F2 O6 P2 Si1 (space group P-3), -0.75% biaxial strain in the (0001) plane by HSE06+D3 → calculated E_gap 8.61 eV